Simulation summary

crystal	space group	case	functional	remark	result	expt.
Mg3SSe2	Immm	-2% biaxial strain in the (001) plane	DFT (PBEsol)	-	strain energy Es 7.528 meV/atom; direction-averaged in-plane stress σip (positive for tension) -3.182 GPa	-
hexagonal diamond Si	P6_3/mmc, No. 194	biaxially strained by -1.5% in the (0001) plane	PET-OMat-S (machine-learned potential)	-	lowest ω_opt(Γ) (< 0 if imaginary) 104.1 1/cm; isotropic average of the lattice thermal conductivity tensor at 300 K 112.1 W/mK; basal-plane (⊥ c) lattice thermal conductivity at T = 300 K 116.8 W/mK; c-axis lattice thermal conductivity at 300 K 102.9 W/mK; average κL at 300 K (isotopically pure) 118.2 W/mK	unstrained Si (Fd-3m): thermal conductivity 150 W/(m K) (bulk); unstrained Si (diamond, Fd-3m): thermal conductivity 1.45 W/(cm K) (300 K)
monoclinic ordered Rb0.5K0.5SbS2	C2, No. 5	biaxially strained by +1.6% in the (001) plane	DD-RSH-CAM	-	theoretical smallest direct gap 3.174 eV	-
orthorhombic NbO5V	Ama2, No. 40	(001) in-plane biaxial strain of +3.6%, no out-of-plane cell relaxation	HSE06 hybrid DFT	-	theoretical smallest direct gap 3.318 eV	-
Hg2Zn3Se4Te	R3m	+0.5% biaxial strain in the (0001) plane	SevenNet-l3i5+D3(BJ) (machine-learned potential)	-	lowest ω_opt(Γ) (< 0 if imaginary) 17.04 1/cm	-
trigonal Br6K2Th	P-31m, No. 162	uniaxial strain ε = +1% along [11-20]	HSE06+D3(BJ)	without LO-TO splitting	top zone-centre optical mode 181 1/cm	-
MgSnCl6	R-3	-	r2SCAN meta-GGA	-	static dielectric constant 8.7	-
Re3Ga	Fm-3m	on the lattice of Mn3Ga	DFT (PBEsol)	doubtful	average Fermi velocity 4.191 10⁵ m/s	-
orthorhombic AgPdPtZn	Pmmm, No. 47	-	r2SCAN meta-GGA	-	volume 15.1 A^3/atom	-
monoclinic AsB4N2P	Pm, No. 6	-	HSE06 hybrid DFT	without LO-TO splitting	top zone-centre optical mode 1044 1/cm	-
monoclinic Ag2Au2O4PbSn	C2, No. 5	biaxially strained by -1% in the (001) plane	r2SCAN meta-GGA	-	volume 17.2 A^3/atom	-
rhombohedral Hg3PbSeTe3	R3m, No. 160	-	PET-OMat-S (machine-learned potential)	-	E_form -0.17 eV/atom	-
tetragonal ordered CdS0.5Se0.5	P-4m2, No. 115	biaxially strained by +4.5% in the (110) plane	PET-OMAD-S (machine-learned potential)	-	strain energy Es 13.52 meV/atom; direction-averaged in-plane stress σip (positive for tension) 1.850 GPa	-
tetragonal N2ScZr	P4/mmm, No. 123	uniaxial strain ε = -1% along [110]	HSE06 hybrid DFT	-	lowest ω_opt(Γ) (< 0 if imaginary) 248.6 1/cm	-
tetragonal Bi2Mg4RbSb	P4/mmm, No. 123	fixed CsMg4SbBi2 cell	r2SCAN meta-GGA	-	theoretical VBM–CBM gap 1.23 eV	-
zinc-blende CdTe	F-43m	+1.6% uniaxial strain along [110]	r2SCAN meta-GGA	-	theoretical smallest direct gap 1.108 eV	unstrained CdTe (F-43m): band gap 1.45 eV (bulk)
BaLi4As2	R-3m	-	AM05	-	conduction-band effective mass 0.38 m0	-
trigonal C3Si2Ti	P3m1, No. 156	fixed TaSi2C3 cell	r2SCAN meta-GGA	-	theoretical VBM–CBM gap 1.29 eV	-
orthorhombic MgO4Se	Pmn2_1, No. 31	-	r2SCAN meta-GGA	-	E_form -1.56 eV/atom	MgO4Se (phase not stated): formation enthalpy -968.51 kJ/mol (298 K)
Mg2Cu3Bi	R-3m	-	HISS	-	density of states within about 0.2 eV of the Fermi energy 0.275 states/eV per atom	-
rhombohedral BaPbTe2	R3m, No. 160	-	PET-MAD-S 1.6 (machine-learned potential)	without LO-TO splitting	top zone-centre optical mode 108 1/cm	-
tetragonal AlGaNiPd	P4mm, No. 99	-	SevenNet-l3i5 (machine-learned potential)	doubtful: it relaxed to a cell whose proportions differ from the given one's by over 8%	elastic constant C44 39.09 GPa; νH 0.409; polycrystalline longitudinal elastic wave velocity vl 4.716 km/s; polycrystalline shear wave velocity 1.854 km/s; elastic Debye temperature θD 261.9 K	-
orthorhombic Ba2CuO3	Immm, No. 71	biaxially strained by -1.5% in the (001) plane	DFT (PBEsol)	without LO-TO splitting	top zone-centre optical mode 450 1/cm	-
orthorhombic BaCdF4	Cmc2_1, No. 36	-	PET-MAD-S 1.6 (machine-learned potential)	-	lowest ω_opt(Γ) (< 0 if imaginary) 61.03 1/cm	-